First-principles data

Task: estimate the r2SCAN+rVV10 result for In3AlBi4 [P-43m].
Answer: shear modulus 10 GPa and Young's modulus of elasticity 26 GPa

Task: estimate the r²SCAN result for Ni6AlGe [P4/mmm].
Answer: shear modulus 105 GPa and Young's modulus of elasticity 269 GPa

Q: What does r²SCAN give for Mn3CoRh2As3 [Amm2]?
A: The shear modulus is 54 GPa and the Young's modulus of elasticity is 141 GPa.

Task: estimate the r²SCAN result for chalcopyrite CdSnSb2.
Answer: shear modulus 20.3 GPa and Young's modulus of elasticity 52 GPa

Q: What does r²SCAN give for NiTaO4 [I4_1md]?
A: The shear modulus is 95 GPa and the Young's modulus of elasticity is 246 GPa.

Task: estimate the r2SCAN+rVV10 result for beta-MnS [F-43m].
Answer: shear modulus 17 GPa and Young's modulus of elasticity 47 GPa

Task: estimate the r2SCAN+U result for Ca4MnO5 [C2/m].
Answer: shear modulus 76 GPa and Young's modulus of elasticity 190 GPa

Task: estimate the r2SCAN+rVV10 result for GeAsSe [C2/m].
Answer: shear modulus 17 GPa and Young's modulus of elasticity 42 GPa

Q: What does r2SCAN+rVV10 give for Sb2TeI [R-3m]?
A: The shear modulus is 13 GPa and the Young's modulus of elasticity is 34 GPa.

Task: estimate the r²SCAN result for Pd3B [Pnma].
Answer: shear modulus 56 GPa and Young's modulus of elasticity 154 GPa

Q: What does r2SCAN+rVV10 give for BiSbTeSe2 [R3m]?
A: The shear modulus is 21 GPa and the Young's modulus of elasticity is 51 GPa.

Task: estimate the r2SCAN+rVV10 result for Mg3ZnTe4 [P-43m].
Answer: shear modulus 15 GPa and Young's modulus of elasticity 40 GPa